Computed values

When the Sn_Ge defect in Zr3GeO8 [I-42m] (1 of 4 replaced) is calculated with HSE, the calculated largest energy gap near the Fermi level is 5.694 eV and the calculated energy separation between the highest filled and lowest empty states is 5.694 eV.